Relaxed structures from a DFT study of the gas-phase silylation Al(CH3)2Cl + Si2Cl6 → Al(SiCl3)(CH3)2 + SiCl4

They can include metastable forms and fragments. Learned potentials proposed many of the starting structures.

The products' complex (1 Al, 2 C, 7 Cl, 6 H and 2 Si atoms, singlet), relaxed in ωB97X-D3(BJ):
18
pbc="F F F"
Al -0.888 0.126 -0.103
C -2.41 -1.046 0.226
H -2.617 -1.184 1.3
H -3.319 -0.613 -0.228
H -2.277 -2.042 -0.229
C -0.492 1.733 0.93
H 0.504 2.157 0.734
H -0.59 1.565 2.015
H -1.226 2.513 0.659
Cl 0.803 -1.547 0.976
Cl -1.577 -0.379 -3.695
Si -0.019 -0.043 -2.386
Cl 1.302 -1.605 -2.682
Cl 0.942 1.64 -3.092
Si 2.567 -0.535 1.31
Cl 2.364 0.516 3.008
Cl 4.001 -1.925 1.503
Cl 2.932 0.668 -0.246
